Simulation summary

Calculations on the neutral P_i defect in Ga2AlNP2 (Imm2) (30-atom cell, from the pure elements) with PET-OMat-S+D3(BJ) (machine-learned potential) yield a formation energy of 0.74 eV.
With DFT (r2SCAN), we obtain for the neutral Li_Cr defect in Li3CrO4 (Pmn21) (32-atom cell, from the pure elements) (remark: doubtful: it includes the strain energy of another functional's geometry) a formation energy of 6.42 eV.
Calculations on the neutral Mg_Ag defect in YAgMg (P31m) (27-atom cell, from the pure elements) with MACE-MPA-0 (machine-learned potential) yield a formation energy of 0.22 eV.
With DFT (PBEsol), we obtain for the neutral v_Si defect (site 2 of 2) in GeSi3O8 (C2) (24-atom cell, from the pure elements) (remark: doubtful: it includes the strain energy of another functional's geometry) a formation energy of 14.47 eV.
Calculations on the neutral v_N defect in rock-salt ZrN (Fm-3m) (32-atom cell, N-rich) with DFT (PBEsol) (remark: doubtful) yield a formation energy of 3.53 eV.
Calculations on the neutral Zn_Zr defect in Zn4ZrP2As2 (P4/mmm) (36-atom cell, from the pure elements) with DFT (PBE) yield a formation energy of 3.32 eV.
Calculations on a neutral Ru vacancy (site 2 of 2) in ZrRu2 (P63/mmc) (36-atom cell, Ru-rich) with SevenNet-0 (machine-learned potential) yield a formation energy of 1.87 eV.
Calculations on a neutral H interstitial in LaAu2 (Imma) (24-atom cell, La-rich) with PBE+D3(BJ) (remark: doubtful: it includes the strain energy of another functional's geometry) yield a formation energy of 0.05 eV.